KNaScInO4 in R3m was studied in DFT-r2SCAN, where its V/N equals 13.0 Å³ per atom. TiO2-II (carriers: both) was studied in full matrix elements in PBEsol, on HSE06's bands (remark: not converged), where its hole mobility μ_h (full matrix elements) equals 46 cm2/V·s. Experiment gives RuS2 (Pa-3) a formation enthalpy of -47 kcal/mol (298 K). pyrite-type RuS2 in Pa-3, no. 205 was studied in DFT-HSE06, where its E_f equals -0.81 eV atom⁻¹. ScCoB4 in Cmmm, no. 65 (spin-orbit: if heavy) was studied in isotropic Eliashberg theory in r2SCAN, where its superconducting transition temperature from isotropic Eliashberg theory equals 0.0 K. Within r2SCAN+rVV10, Sr3YO4 in P2/c, no. 13 is found to have an E_f of -3.05 eV atom⁻¹. Within DFT-r2SCAN, Cs2Rb6AuIn11 in R-3c, no. 167 (temperature: 300) is found to have a κ_ph ∥ c (300 K, BTE, r2SCAN) of 0.25 W/mK. Within DFT-HSE06, Ni2Al2O7 in C2/m, no. 12 is found to have a theoretical bandgap energy of 2.84 eV. Ge3AsP3 in Pnma, no. 62 was studied in DFT-HSE06, where its energy above the convex hull of competing phases equals 4 meV atom⁻¹. WO3 in Pbcm was studied in DFT-r2SCAN, where its κ_ph,a (300 K, r2SCAN BTE) equals 10.16 W/mK, its component of the lattice thermal conductivity tensor along b at 300 K (DFT-r2SCAN, BTE) equals 5.91 W/mK, its κ_ph ∥ c (300 K, BTE, r2SCAN) equals 7.46 W/mK, its thermal-conductivity-weighted median phonon mean free path at 300 K from r2SCAN BTE calculations equals 14.8 nm, its mean κ_lat at 300 K with no phonon–isotope scattering (r2SCAN phonon BTE) equals 7.16 W/mK and its four-phonon scattering rate of heat-carrying phonons normalized to their total rate at 300 K (Boltzmann equation, r2SCAN functional) equals 8.4 %. Zr2Nb6MoPb in P4/mmm, no. 123 was studied in DFT-r2SCAN, where its α²F-weighted log-average phonon energy from r2SCAN equals 12.5 meV, its clean-limit London penetration depth (r2SCAN) equals 57 nm, its r2SCAN superconducting coherence length in the clean limit equals 32 nm, its Fermi-surface variation of the superconducting energy gap Δ calculated with r2SCAN equals 48 %, its r2SCAN-calculated λ × mean-squared phonon energy equals 278 meV² and its depairing current density J_d of the defect-free crystal equals 95 MA/cm². HfSe2S in P21/m, no. 11 (carriers: both) was studied in DFT-HSE06, where its min[E_CB2(k) − E_CB1(k)] for k near the CBM (HSE06, up to 5 eV) equals 0.10 eV, its smallest eigenvalue of the HSE06 hole effective mass tensor equals 0.54 mₑ, its HSE06 hole effective mass along the heaviest direction equals 8.07 mₑ, its assured valence-band density of states effective mass at the HSE06 level equals 2.79 mₑ, its N_v*K* for holes (HSE06) equals 3.2 and its assured N_v*K* for holes (HSE06) equals 3.2. LaCu2CmO4 in R-3m, no. 166 was studied in r2SCAN+U, where its density equals 6.83 g/cm^3 and its energy above the convex hull of competing phases equals 26 meV atom⁻¹.